[HSE06 hybrid DFT] t-phase ZrO2 (space group P42/nmc) with 6.25 cation% Ge and 6.25 cation% Sn, stress-free, one quasi-random Zr28Ge2Sn2O64 cell (remark: not checked against measurements; the tetragonal cell is distorted, and is tetragonal only on average): computed energy band gap (counting any defect levels) = 5.33 eV
[r2SCAN meta-GGA] GaAs (gallium(III) arsenide), N_As-H_i, charge 0, C3v symmetry, local vibrational mode: the highest of 4, mainly a stretch of N-H: mode frequency (harmonic) = 2889 1/cm, ω_harm (64-site cell, 1 k-point) = 2895 1/cm, ω_harm (defect H → D) = 2112 1/cm, localised-mode wavenumber in the harmonic approximation for ¹⁵N rather than ¹⁴N on the defect's N site = 2882 1/cm
[harmonic transition-state theory on rev-vdW-DF2] reaction Mo(C6H6)2* → Mo(cyclo[CCHCHCHCHCH])(C6H6)* + H* on Si-terminated tetragonal MoSi2(112) precovered with 4.8 CH3 per nm², 1.65 nm² cell (remark: this method missed its lab check on clean surfaces' barriers; the barrier may be too high, as the path starts above the reactants' lowest state; the barrier may be too low, as DFT didn't follow the whole path; DFT didn't follow the whole path; may be too fast, as any rise to the separated fragments isn't counted): log10 of the rate constant of the forward reaction in s⁻¹ at 200 °C = -2.1, log10 of the rate constant of the forward reaction in s⁻¹ at 300 °C = 0.4, log10 of the rate constant of the forward reaction in s⁻¹ at 400 °C = 2.1, log₁₀ of the reaction probability per gas-surface collision at 300 °C, without blocking by the layer = -12.0
[GGA-PBEsol] α-cristobalite SiO2(101) slab bearing 4.9 single silanols (≡Si-OH) per square nanometer of surface, band of the antisymmetric C-H stretch of CH2 bonded to C and O (3 modes per cell) at the reacting site after the step O-H* + Hf(OEt)4 → O-Hf(OEt)3* + EtOH, 1.6 nm² cell (remark: such values missed their lab check in r2SCAN+rVV10; the product may have lower forms): intensity-weighted mean harmonic frequency = 2948 1/cm
[r²SCAN+rVV10] (0001) face of β-Si3N4 bearing 6.0 NH2 and 6.0 NH per 100 Å², reaction N-GaMe2* + NH3 + NH3 → N-GaMe(NH2)* + CH4 + NH3 (co-reactant's ligand exchange; following N-H* + GaMe3 → N-GaMe2* + CH4; the grafted Ga is bonded to one N and one NH2 of the surface), 1.50 nm² cell (remark: other bonds change too): computed thin-slab band gap including surface states after the reaction and removal of any gaseous product = 3.58 eV
[rev-vdW-DF2] elementary step AlHF2* + * → AlHF* + F* on Pt(111) (remark: this method missed its lab check; no saddle was found on the path): barrier along the proposed path, relative to the adsorbed reactant = 1.22 eV, E_max(proposed path) − E(gas-phase reactant) = 0.31 eV
[r2SCAN meta-GGA] monoclinic zirconium oxide [P21/c], Nb_Zr-Sr_Zr, in its lowest form at each charge (remark: not checked against measurements): relaxation volume for q = -2, EF at the VBM = 11.5 Å3, Ω_rel for q = -2 with EF at the conduction-band minimum = 11.3 Å3
[r²SCAN+rVV10] H-terminated Ge(100)-(2×1), one H per dimer atom, after substituting F for 3.1 H per nm², 1.28 nm² cell (remark: this method missed its lab check on level shifts): valence band edge of the top half of the slab, referenced to the vacuum level = -6.07 eV, lowest empty level of the top half of the slab, measured from vacuum = -4.67 eV
[rev-vdW-DF2] the reaction Ru(cymene)(chd)* → Ru(cyclo[CH2CHCHCHCHCH])(cymene)* + H* on Ru(10-15) precovered with 5.9 O per nm², 1.69 nm² cell, chd: 1,3-cyclohexadiene, cymene: p-cymene (remark: this method missed its lab check on clean surfaces' barriers; the layer rearranges into a higher form than its reference, and a lower one may exist; an adsorbate's ring lies on the surface, and has nearly left its metal; an adsorbed state may be short-lived; it may split as it lands; the barrier may be far too high, as the path may not begin at the reactant's lowest pose; the search may have missed a lower arrangement of the layer): forward activation barrier from the adsorbed reactant = 0.66 eV
[PBEsol ΔSCF on r²SCAN+rVV10 geometries] Cu(111) (clean surface), C atom (in C4CoO4; bonded to O and Co, and to Cu of the surface; one of 6 alike) of reacted Co2(CO)8 (split into 2 × C4CoO4 (on Cu)), coverage 1.14 per nm² (remark: its lab check passed, but had no case like this; other products may be lower): C 1s binding energy (referenced to the Fermi level, calibrated to one measured line) = 286.13 eV
[HSE06 hybrid DFT] cubic yttrium(III) oxide [Ia-3], F_O-Vac_O, charge 0, spin 1/2, about C1 symmetry: summed spin population Σρ(F) = 0.05 electrons, summed spin population Σρ(O) = 0.31 electrons, summed spin population Σρ(Y) = 0.65 electrons
[RPBE//r²SCAN+rVV10] otherwise H-terminated C(111) diamond surface, reaction NH2* → NH* + H* (decomposition of an adsorbed fragment; the group's H moves to a surface C atom that is two bonds from its site) at two neighbouring top atoms (C-NH2 and bare C), 0.88 nm² cell (remark: r2SCAN+rVV10 missed its lab check on barriers): energy barrier = 1.24 eV, Ea,rev = 1.18 eV